DFT results

Ge3Si3N8 (space group #6), uniaxial [001] strain of -0.5%; DFT-PBEsol; electron band mass: 0.37 m_0
Sn3ZnO4 (space group #12); rev-vdW-DF2; electron band mass: 0.34 m_0
Al2AsSb (space group P-4m2); DFT (LDA); electron band mass: 0.14 m_0
Li2TaNbO6 (space group #146), +2.4% biaxial (0001) strain at constant perpendicular cell length; DFT (LDA); electron band mass: 1.24 m_0
Zn7S4Se3 (space group R3m), +1.6% biaxial strain in the (0001) plane, other dimensions held; DFT-r2SCAN; electron band mass: 0.16 m_0
NaLiLa2Hf4O12 (space group #1); PBEsol+U (remark: doubtful); electron band mass: 0.79 m_0
Se (space group #152), +1.5% biaxial (0001) strain at constant perpendicular cell length; DFT (LDA); electron band mass: 0.10 m_0
β-InSe (space group P63/mmc); r²SCAN+rVV10+SOC; electron band mass: 0.11 m_0; vs experiment: InSe (phase not stated): electron mass = 0.143 m_e
Na2AlInSi4O12 (space group #5), +1.2% biaxial strain parallel to (001); mBJ; electron band mass: 0.54 m_0
CrMoO6 (space group #11), -2.25% biaxial (001) strain at constant perpendicular cell length; AM05; electron band mass: 1.24 m_0
Mo2S3Se (space group C2/m), -0.8% biaxial strain in the (100) plane; PBE+D3(BJ) (remark: doubtful); electron band mass: 0.54 m_0
SiO2 (space group C2/c); DFT-PBEsol; electron band mass: 0.54 m_0; vs experiment: SiO2 (amorphous): electron mass = 0.5 m_e (film, tunnelling effective mass, thermally grown thin oxide, Fowler-Nordheim tunnelling)
beta-HfNBr; DFT (LDA); electron band mass: 0.97 m_0
TlLiNiF4 (space group #107); DFT-PBEsol (remark: doubtful); electron band mass: 1.49 m_0
HfZrO4 (space group #59), +2% biaxial (001) strain at constant perpendicular cell length; DFT-PBEsol; electron band mass: 0.86 m_0
KLaO2 (space group #166), +3.6% biaxial strain parallel to (10-10); DFT-PBEsol; electron band mass: 0.82 m_0
GaLu3O6 (space group R3); DFT-PBEsol; electron band mass: 0.37 m_0
Mg2ZnCdO4 (space group #115); DFT-PBEsol; electron band mass: 0.24 m_0
ZnPbO2 (space group #99); GLLB-SC; electron band mass: 0.38 m_0
Cd5ZnS5Se (space group #3), uniaxial [001] strain of +1.5%; DFT-r2SCAN; electron band mass: 0.15 m_0
NaAlTe2 (space group #140), -1.5% biaxial strain parallel to (001); GLLB-SC; electron band mass: 0.32 m_0
MgCdZnO3 (space group P3m1), +1.5% uniaxial strain along [1-100], other dimensions held; WC; electron band mass: 0.18 m_0
BiSbO4 (space group #65), +1.6% biaxial (001) strain at constant perpendicular cell length; DFT-PBEsol (remark: doubtful); electron band mass: 0.36 m_0
Pb2TiSnO6 (space group Pmm2), +3.6% shear strain between [010] and [001]; DFT-r2SCAN; electron band mass: 0.62 m_0